We ran transition-state theory on HSE06-D3(BJ)//r2SCAN+rVV10 with a CCSD(T) cluster correction on the etch step (*O)3Si(CH3) + HF(g) + HF(g) → (*O)3SiF + CH4(g) + HF(g) (HF replacing CH3, with a second HF as the proton's relay) on amorphous SiO2 with 4.1 Si-CH3 per nm² (at the Si that starts bonded to O at 1.62, O at 1.64, O at 1.67 and C at 1.85 Å, whose 1.85 Å bond breaks, 1.45 nm² cell) (remark: r2SCAN+rVV10 missed its lab check on barriers; may include the release of crowding strain; one patch of a glass that a learned potential made; one site of one small amorphous model) and found that its log10 of the rate constant of crossing the barrier in s⁻¹ (from the adsorbed state, 25 °C) is -31.7, its log10 of the rate constant of crossing the barrier in s⁻¹ (from the adsorbed state, 250 °C) is -13.4 and its log10 of the rate constant of crossing the barrier in s⁻¹ (from the adsorbed state, 600 °C) is -3.7.
When the gas-phase reaction WOF4(NCMe) → WOF4 + MeCN (NCMe: acetonitrile) is calculated with a collision-limit estimate on PBE0-D3(BJ) (remark: not checked against measurements), the log10 of an upper bound on the high-pressure rate constant in s⁻¹ (200 °C) is 8.6, the log10 of an upper bound on the high-pressure rate constant in s⁻¹ (300 °C) is 10.0 and the log10 of an upper bound on the high-pressure rate constant in s⁻¹ (400 °C) is 10.9.
When the reaction [C4H9S]* + Hf(OtBu)4 → OtBu* + [C4H9S]Hf(OtBu)3 (Hf(OtBu)4 = tetrakis(tert-butoxo)hafnium) at a full inhibitor layer of butanethiol (bound by BuSH + OH* → C4H9S* + H2O; 3.3 per nm²), less one molecule per cell, on amorphous HfO2 surface with an OH density of 6.7 nm⁻² (1.19 nm² supercell) is calculated with HSE06-D3(BJ)//r2SCAN+rVV10 (remark: not checked against measurements; in the adsorbed product the ligand only bridges to the surface; one patch of a glass that a learned potential made), the reaction energy (from the separated reactants to the adsorbed products) is 0.00 eV.
When the reaction H* + H* → H2(g) (recombinative desorption) at two neighbouring atoms of a step's edge (Si-H and Si-H) on stepped Si(001)-2x1:H surface, SB steps, no rebonding at the edge (4.73 nm² surface cell) is calculated with transition-state theory on r2SCAN+rVV10 (remark: this method missed its lab check on barriers; a spin crossing wasn't calculated), the log10 of the rate constant of crossing the barrier in s⁻¹ (400 °C) is -3.7, the log10 of the rate constant of crossing the barrier in s⁻¹ (600 °C) is 0.4, the log10 of the rate constant of crossing the barrier in s⁻¹ (800 °C) is 2.9 and the log10 of the rate constant of crossing the barrier in s⁻¹ (1000 °C) is 4.7.
When the reaction RuCp2 → C10H9Ru* + H* (by C-H scission, with the H going to the surface's N; RuCp2 = bis(cyclopentadienyl)ruthenium) at a full inhibitor layer of aniline (bound by aniline → C6H6N* + ½ H2; 4.5 per nm²) on clean TiN(100) (1.78 nm² supercell) is calculated with r2SCAN+rVV10 (remark: not checked against measurements; from a constrained structure, not a true saddle), the transition-state energy (relative to the separated reactants) is 4.26 eV and the shift of the transition-state energy by the inhibitor (inhibited less uninhibited surface, each at its best site) is 4.03 eV.
When the aqueous equilibrium [MoO3(OH)]⁻ + C6H6O2 ⇌ [MoO2(C6H4O2)(OH)(H2O)]⁻ (ligand, in any protonation state: catecholate) is calculated with r2SCAN-D4/SMD//B3LYP-D4 with no outer waters (remark: not checked against measurements, and ωB97M-V/SMD's mean absolute error on binding constants is 8.1 log units), the log10 of the equilibrium constant at 25 °C is 1.6.
We ran optB88-vdW//rev-vdW-DF2 on the reaction RuF5* + AlH3* → AlH3F* + RuF4* on Al-terminated RuAl(100) (remark: the same calculation in rev-vdW-DF2 missed its lab check) and found that its activation barrier from the separately adsorbed reactants is 0.76 eV.
When Sn(NEtMe)4 adsorbed on bare Cu(111) (coverage 0.67 per nm², intact) is calculated with r2SCAN+rVV10 (remark: this method missed its lab check; partly dissociated, with a bond stretched by over 18%; at best metastable, as a reacted form is lower in r2SCAN+rVV10), the adsorption energy (negative if bound) is -2.26 eV.
When N(O) substitutional point defect at the 180° domain wall with (100) wall plane in FE orthorhombic Pca2_1 Hf0.5Zr0.5O2 (with the tetragonal pattern reversed and the polar layers in register, cations ordered in planes that alternate along c, charge -1, defect at (0.25, 0.25, 0.25) of the non-polar parent's cell, 4-fold O site, one defect per 51 Å² of wall, wall moving with oxygen crossing the cation plane) is calculated with LDA on r2SCAN+rVV10 geometries (remark: not checked against measurements; a lower state, in which the wall leaves or distant rows reverse, isn't counted; uncorrected for its images' field, which can attract the wall), the barrier for the wall to step through the defect (easier direction) is 0.048 eV and the barrier for the wall to step through the defect (harder direction) is 0.194 eV.
When the reaction HfCl4 → HfCl3* + Cl* (dissociative adsorption) on clean InAs(110) (1.57 nm² surface cell) is calculated with transition-state theory on RPBE//r2SCAN+rVV10 (remark: r2SCAN+rVV10 missed its lab check on barriers), the log10 of the rate of crossing the barrier in s⁻¹ (from the gas at 1 Torr, per free site, 300 °C) is -3.9 and the log10 of the rate of crossing the barrier in s⁻¹ (from the gas at 1 Torr, per free site, 400 °C) is -3.1.
We ran LAK on r2SCAN geometries on a Zn atom (bonded to 4 O; 3.49 Å from the defect) at interstitial H (charge -1; as H on metal; nearest metals Zn at 1.8 Å, Ga at 1.8 Å, In at 2.1 Å, In at 2.7 Å and Zn at 3.1 Å) in glassy InGaZnO4 (remark: such values missed their lab check; a learned potential made the glass; usually not the lowest form at this charge) and found that its quadrupole coupling C_Q of ⁶⁷Zn is 21.6 MHz.
When a free-standing (001) slab of polar orthorhombic (Pca21) Hf0.5Zr0.5O2 with 6 cation layers (polar axis c, Hf and Zr in alternate planes, 1×2 cell, with 2 × (OH⁻ added on the positive face and H⁺ added on the negative face), doped with 1 Si for Hf per 53 Å² cell, dopants in the outermost cation layer at the polarization's negative face) is calculated with r2SCAN+rVV10 (remark: not checked against measurements; includes a lasting rearrangement of the host; sensitive to the arrangement of H; the k-mesh can miss a band edge), the ionisation energy (polarization's positive face) is 6.77 eV, the ionisation energy (polarization's negative face) is 7.16 eV, the electron affinity (polarization's positive face) is 2.64 eV, the electron affinity (polarization's negative face) is 3.02 eV and the calculated band gap (counting any surface states) is 4.1 eV.
When the reaction Zn(THF)2* + 2 F* → Zn vacancy + ZnF2(THF)2(g) at a top Zn atom (originally bonded to 4 F and 1 O) on fluorinated (10-10) facet of wurtzite-phase ZnO carrying 11.9 F per square nanometre (1.34 nm² surface cell) is calculated with RPBE//r2SCAN+rVV10 (remark: not checked against measurements; the surface is metastable, as it has a lower form), the desorption energy of the etch product is 0.56 eV.
When randomly distributed substitutional Si on Ru sites in Ru in P6_3/mmc (6.2 for every 100 atomic sites of the perfect crystal) is calculated with r2SCAN on PBEsol geometries, the density of states at the Fermi level is 0.77 states/(eV atom).
We ran r2SCAN+rVV10 on isolated Ta atom on a suspended pristine GaSe monolayer (at its landing site) and found that its Bader charge of Ta is 0.63 e, its Hirshfeld moment of Ta is 3.45 μB, its net spin moment is 5 μB and its shortest Ta-Se distance is 2.64 Å.
We ran PBEsol ΔSCF on r2SCAN geometries on an Al atom (bonded to 7 Ti at 2.80 to 3.05 Å and 1 Hf at 3.36 Å; in the electrode's outer plane) in a stack of monoclinic HfO2(001) slab confined between the (001) faces of two Ti3AlC electrodes (remark: atoms' shifts narrowly missed their lab check; one small model of the interface; the stack's own moments are left out; the frozen core made Al's shifts 12% off in test molecules) and found that its core-level Al 2p binding-energy shift (relative to the mean line inside the electrode) is 0.21 eV, its initial-state part of the Al 2p shift (relative to the mean line inside the electrode) is 0.38 eV and its final-state (screening) part of the Al 2p shift (relative to the mean line inside the electrode) is -0.17 eV.